Calculated properties

| compound | space group | method | result | experimental value |
|---|---|---|---|---|
| hexagonal Mg<sub>3</sub>PdCu<sub>2</sub>In<sub>3</sub> | P-62m | r²SCAN | absorption of a small sphere in water (400 to 700 nm) 9.6 μm²/μm³; absorption of a small sphere in water (700 to 1350 nm) 3.5 μm²/μm³ | - |
| triclinic C<sub>16</sub>H<sub>11</sub>BrO<sub>2</sub> | P-1 | r2SCAN+rVV10 | field gradient Vzz (Br) 72.4 ×10²¹ V/m²; field gradient's asymmetry (Br) 0.11; quadrupole coupling size (Br) 541 MHz; highest NQR line (Br) 271 MHz | - |
| rhombohedral Sr<sub>7</sub>Al<sub>10</sub> | R-3m | r²SCAN | colour CIELAB (L*) 79; colour CIELAB (a*) 0.00; colour CIELAB (b*) 3; colour CIELAB (C*) 3 | - |
| WC-type RuB | - | r²SCAN | permittivity at 633 nm (ε1) 6.5; permittivity at 633 nm (ε2) 15 | - |
| orthorhombic Cd<sub>2</sub>Nb<sub>2</sub>O<sub>7</sub> | Ima2 | r²SCAN | energy above hull 11 meV/atom; cohesive energy 5.52 eV/atom; density 6.16 g/cm³ | Cd2Nb2O7 (cubic, Fd-3m): density 6.28 g/cm³ (298 K) |
| tetragonal Ni<sub>4</sub>PdPt<sub>3</sub> | P4mm | r²SCAN | volume 13.0 Å³/atom | - |
| orthorhombic ScRhSn<sub>2</sub> | Cmcm | r²SCAN | electrons per atom (filled shells, Sc 3d) 1.8; band centre from the Fermi level (filled shells, Sc 3d) -2.09 eV; electrons per atom (filled shells, Rh 4d) 8.5; band centre from the Fermi level (filled shells, Rh 4d) -2.90 eV; electrons per atom (filled shells, Sn 5s) 1.4; band centre from the Fermi level (filled shells, Sn 5s) -8.18 eV | - |
| Cs2Na2USe4 | C2/m | r2SCAN+rVV10 | band centre from the valence band top (filled shells, Se 4p) -1.82 eV | - |
| tetragonal Mn<sub>3</sub>Co<sub>4</sub>Si | I4/mmm | r²SCAN | volume 11.2 Å³/atom | - |
| K2Sc2HfSe6 | C2/m | r2SCAN+rVV10 shifted to the HSE06 gap | refractive index at long wavelengths 2.46; electronic permittivity 6.05; refractive index at 589 nm 2.71; birefringence at long wavelengths 0.266; birefringence at 589 nm 0.428; onset of direct absorption at 1 per μm 2.83 eV | - |
| orthorhombic K<sub>2</sub>SnO<sub>3</sub> | Pnma | r²SCAN | electron mass (along a) 0.36 m_e; electron mass (along b) 0.51 m_e; electron mass (along c) 0.51 m_e | - |
| tetragonal BiIn<sub>2</sub>Se<sub>4</sub> | P4/nnc | r2SCAN+rVV10 | bulk modulus 22 GPa | - |